HSE06 (partly with r²SCAN force constants) + T-matrix and Boltzmann transport gives tungsten on the gallium site (WGa) in monoclinic gallium(III) oxide (octahedral Ga site, charge +2, 1 unpaired electron, no free-carrier scattering, averaged over directions) (remark: the same calculation in r2SCAN missed its lab check on dopants that give free carriers; the defect's scattering is probably a little low; leaves out scattering by the defect's spin or reorientation) a threshold defect concentration (10% decrease in lattice thermal conductivity κ_lat, 300 K) of 3.7e+19 cm⁻³ and a threshold defect concentration (50% decrease in lattice thermal conductivity κ_lat, 300 K) of 6.8e+20 cm⁻³.

r2SCAN meta-GGA gives interstitial B paired with Ni substituting for Cu in copper (Cu) (Fm-3m, no. 225) (108-site supercell) a Ni–B separation in the most stable configuration found of 1.84 Å.

RPBE predicts that a supported In_2 cluster on the θ-TaN(0001) surface with a complete NH layer in the next N positions (unreacted with the surface) (remark: the same calculation in r2SCAN+rVV10 missed its lab check; an idealized termination) has an energy change on going from the flat-lying to the heaped or upright form of 0.30 eV.

r²SCAN with semicore states predicts that an O atom (bonded to 1 In and 2 Ga at 1.83 to 2.13 Å) in amorphous In-Ga-O with In:Ga = 1:1 (defect-free, quenched sample 6) (remark: such values missed their lab check; a learned potential made the glass) has a C_Q(¹⁷O) of 4.12 MHz.

RPBE on rescaled rev-vdW-DF2 geometries predicts that substitutional W at a top-layer Si site of the Si/Ti-terminated TiSi(210) surface (axes b < c < a) (remark: the same calculation in rev-vdW-DF2 missed its lab check on pure metals) has a substitution energy of W for Si relative to bulk W and bulk Si of 3.38 eV and an energy of the impurity at this site relative to the same kind of site 5.0 Å deep (negative means more stable here) of 0.26 eV.

r2SCAN meta-GGA gives an In atom (bonded to 6 O; 3.06 Å from the defect) at interstitial H (charge +1; as a hydroxyl; nearest metals Ga at 2.5 Å, Zn at 2.6 Å, Zn at 2.8 Å, In at 2.9 Å and In at 2.9 Å) in amorphous 2:3:1 indium-gallium-zinc oxide (remark: not checked against measurements; a learned potential made the glass; without the cell's charged background, about 0.2 eV higher per unit of positive charge; with the core hole its sign may differ) an In 1s BE shift (initial state only) vs. mean In BE of the defect-free film of 0.55 eV and a change in the atom's initial-state In 1s binding energy on introducing the defect of 0.06 eV.

DD-RSH-CAM gives a substitutional titanium dopant (TiGe) in diamond-cubic germanium (remark: an unsure finite-size correction; spin-orbit coupling matters here, and is left out; less sure for a partly filled d or f shell; this method missed its lab check) a (0/-) charge transition level above the VBM of 0.27 eV and a (0/-) charge transition level below the CBM of 0.44 eV. In the lab, Ge (Fd-3m) shows a defect level above the valence band of 0.028 eV (for Ti, single acceptor 0/-, substitutional, corrected for Poole-Frenkel effect, DLTS).

LC-ωPBE-D3(BJ)/SMD//B3LYP-D4 with no outer waters gives the aqueous conversion of [WO(C2H3O2)(OH)2(H2O)2] (distorted octahedral, doublet, ligand bound by 1 carboxyl O) to [WO(C2H3O2)(OH)2(H2O)] (trigonal bipyramidal, doublet, ligand bound by 1 carboxyl O) (balanced by liquid water; ligand, in any protonation state: acetate) (remark: not checked against measurements) a standard ΔG at 25 °C of 12.5 kJ mol⁻¹.

harmonic transition-state theory on optB88-vdW//rev-vdW-DF2 predicts that the reaction Ru(CH2CHCHCH2)(PhEt)* → Ru(cyclo[C(CHCH3)CHCHCHCHCH])(CH2CHCHCH2)* + H* on Ru(0001) precovered with 7.5 O per nm² (1.59 nm² cell, PhEt: ethylbenzene) (remark: the same calculation in rev-vdW-DF2 missed its lab check on clean surfaces' barriers; an adsorbate's ring lies on the surface, and has nearly left its metal; an adsorbed state may be short-lived; may be too fast, as any rise to the separated fragments isn't counted) has a log10 of the forward rate constant in s⁻¹ at 200 °C of 9.3, a log10 of the forward rate constant in s⁻¹ at 300 °C of 9.9 and a log10 of the forward rate constant in s⁻¹ at 400 °C of 10.3.

HSE06 hybrid DFT gives interstitial tantalum (Taᵢ) in ordered Ga₀.₅Al₀.₅Sb (P-4m2, no. 115) (an ordered alloy) a nearest-neighbour distance d_NN of Ta (neighbour: Ga), charge +2 of 2.75 Å, a nearest-neighbour distance d_NN of Ta (neighbour: Ga), charge +1 of 2.64 Å and a nearest-neighbour distance d_NN of Ta (neighbour: Ga), charge 0 of 2.61 Å.

r²SCAN+rVV10 gives Co_5 on clean rutile TiO₂(110) (lowest form found, unreacted with the surface) (remark: this method missed its lab check; includes a change of depth between the clusters; depends on the slab's thickness) an energy cost of dividing into two surface-bound clusters with 3 and 2 atoms of 0.48 eV.

HSE06 on r²SCAN geometries gives an O atom (bonded to 2 Ga and 1 Zn; 3.21 Å from the defect) at an O vacancy holding two H (charge +2; as one H on metal and a hydroxyl; the missing O was bonded to 2 Ga and 1 Zn; nearest metals Ga at 1.6 Å, Zn at 2.7 Å, Ga at 2.8 Å, Ga at 2.8 Å and Ga at 3.1 Å) in amorphous 1:2:1 indium-gallium-zinc oxide (remark: such values missed their lab check; a learned potential made the glass) a C_Q(¹⁷O) of 5.87 MHz.

HSE06 hybrid DFT predicts that the nitrogen–fluorine complex (NO–FO) in A-lanthana (charge -1, spin 1/2, on the O site with 6 La at a mean 2.73 Å and the O site with 4 La at a mean 2.39 Å, about Cs symmetry, nucleus: La with 1 N at 2.30 Å and 6 O at 2.38 to 2.83 Å, 6.69 Å from the atom with the most spin) (remark: this charge is never the stable one; the defect's images may have set the spin's place) has a N↑ − N↓ in the atom's Voronoi cell of 0.011 electrons, an integrated s spin density inside the atomic PAW sphere of 0.001 electrons, a d-projected spin magnetization within the atom's PAW sphere of 0.007 electrons and a f-orbital spin population in the atom's PAW sphere of 0.003 electrons.

r²SCAN on r²SCAN+rVV10 geometries gives an N atom (in C8H24N4Ta; bonded to 2 C and Ta, and to W of the surface; one of 3 alike) of the adsorbed product of the step Ta(NMe2)5 → Ta(NMe2)4* + NMe2* on bare W(110) surface (coverage 0.88 per nm²) (remark: the product may have lower forms) a Bader effective charge of nitrogen in the ground state of -1.27 e, a Bader charge on core-ionised N, counting the hole's positive charge of -1.21 e, a number of electrons gained by the adsorbate on core-hole formation from Bader analysis, which overestimates the charge transfer of 0.72 and a range (max − min) of N 1s shifts over like atoms in the initial-state approximation of 0.09 eV.

RPBE on r²SCAN geometries gives one impact of a neutral 25 eV H atom on bare amorphous Al2O3 (incident along the normal, on a line that passes 0.79 Å from O 0.6 Å below the top and 0.88 Å from Al 1.2 Å below the top, slab at 0 K, at the moment of the greatest force on the projectile) (remark: not checked against measurements; one trajectory, not a mean; a learned potential made the glass) an E_pot − E_pot(slab at rest, projectile at ∞) of 11.36 eV.

r²SCAN+rVV10 predicts that the band of the rock of CH3 bonded to three Mo (the higher in wavenumber of 2 such; one mode per cell) at the reacting site before the step Me* + H* → CH4 (earlier: CH4 dissociates at a bond to H) on pristine Mo(110) (1.1 nm² cell) (remark: not checked against measurements) has an out-of-plane IR intensity per cell of 0.0 km/mol.